Simulation summary

Crystal  Symmetry  System  Theory  Result
hexagonal Au2Nb  P6/mmm, No. 191  -  r2SCAN meta-GGA  electronic DOS in a window of about ±0.4 eV centered on the Fermi energy 0.333 states/eV per atom
tetragonal GaZnCr4S8  I-4m2, No. 119  -  DFT (PBEsol)  electronic DOS in a window of about ±0.4 eV centered on the Fermi energy 0.278 states/eV per atom; spin polarization around the Fermi energy -46.24 %; largest local magnetic moment (spin contribution) 2.570 μ_B
tetragonal Al2Pt5Ni  I4/mmm, No. 139  -  HSE06 hybrid DFT  electronic DOS in a window of about ±0.4 eV centered on the Fermi energy 0.264 states/eV per atom; spin polarization around the Fermi energy -26.44 %; largest local magnetic moment (spin contribution) 1.247 μ_B
tetragonal SnNb14Ta  P4/mmm, No. 123  neutral niobium vacancy defect (site 1 of 5), supercell size: 32 atoms  r2SCAN meta-GGA  electronic DOS in a window of about ±0.4 eV centered on the Fermi energy 1.096 states/eV per atom